Compound; Symmetry; Case; Method; Remark; Result
monoclinic ZrO2; -; nitrogen–strontium complex (N_O–Sr_Zr), charge -1, on the O site with 3 Zr at 2.05 to 2.16 Å, atom: Zr with 6 O at 1.97 to 2.42 Å and 1 N at 2.13 Å, 2.1 Å from the defect; r2SCAN; -; "ground-state Bader charge of Zr 2.56 e; Zr Bader charge variation ΔQ with respect to the perfect lattice -0.10 e"
Co; P63/mmc; brittle cleavage along a (0001) sheet of Ir solutes occupying Co lattice sites, 4.78 Ir per nm² or 1 per 4 primitive cells of the plane, neutral cell, cut between atomic planes 1.98 Å apart; RPBE on rescaled PBEsol geometries; the same calculation in PBEsol missed its lab check; "segregation energy per Ir atom from the bulk to the relaxed fracture surface (negative for an embrittler) -0.18 eV; relaxed (W_sep − W_sep,pure)/W_sep,pure -3.5 %"
cubic ordered AlSb0.75As0.25; P-43m; Br incorporated on the As sublattice, alloy with an ordered atomic arrangement; G0W0@r2SCAN + r2SCAN+rVV10 relaxation energies; "spin-orbit coupling matters here, and is left out; not converged with the cell's size; not checked against measurements"; (2+/+) charge transition level above the VBM 1.21 eV
amorphous In-Zn oxide (In:Zn = 1:5); -; "Zn atom (bonded to 3 O; 3.45 Å from the defect) at an O vacancy (charge +2; the missing O was bonded to 4 Zn; nearest metals Zn at 1.9 Å, Zn at 2.2 Å, Zn at 2.5 Å, Zn at 2.5 Å and Zn at 3.3 Å)"; r2SCAN; "not checked against measurements; a learned potential made the glass; without the cell's charged background, about 0.2 eV higher per unit of positive charge; with the core hole its sign may differ"; "initial-state Zn 1s binding energy relative to the average for zinc in the defect-free film 1.18 eV; initial-state Zn 1s core-level shift (CLS) from the same atom's binding energy in the pristine structure 0.11 eV"
amorphous InZnO_x (In/Zn = 5/1); -; "O atom (bonded to 4 In; 2.85 Å from the defect) at interstitial H (charge +1; as a hydroxyl; nearest metals In at 2.6 Å, In at 2.6 Å, In at 2.6 Å, In at 2.8 Å and Zn at 2.8 Å)"; r2SCAN; "not checked against measurements; a learned potential made the glass; includes a lasting rearrangement of the glass; without the cell's charged background, about 0.2 eV higher per unit of positive charge; with the core hole its sign may differ"; "initial-state O 1s binding energy relative to the average for oxygen in the defect-free film 0.09 eV; initial-state O 1s core-level shift (CLS) from the same atom's binding energy in the pristine structure -0.21 eV"
MgAl2O4 spinel; Fd-3m; interstitial Mn; r2SCAN; -; "r_min(Mn–O), charge state q = +4 1.91 Å; r_min(Mn–O), charge state q = +3 1.90 Å; r_min(Mn–O), charge state q = +2 1.89 Å; r_min(Mn–O), charge state q = +1 1.91 Å; r_min(Mn–O), charge state q = 0 1.79 Å"
amorphous InZnO_x (In/Zn = 1/2); -; Zn atom (bonded to 4 O at 1.92 to 1.98 Å), defect-free, quenched sample 3; HSE06 on r2SCAN geometries; "such values missed their lab check; a learned potential made the glass"; ⁶⁷Zn NMR quadrupolar coupling parameter C_Q 18.0 MHz
a-InGaZnO (In:Ga:Zn = 1:2:1); -; O atom (bonded to 1 In, 1 Ga and 1 Zn at 1.82 to 2.12 Å), defect-free, quenched sample 7; r2SCAN; "such values missed their lab check; a learned potential made the glass"; "¹⁷O quadrupole coupling C_Q (eQV_zz/h) 4.54 MHz; asymmetry parameter of the nuclear quadrupole interaction 0.35"